DFT results

r2SCAN meta-GGA run on RbNiCl3 (Pm-3m) finished: total magnetic moment per atom = 0.0 μB per atom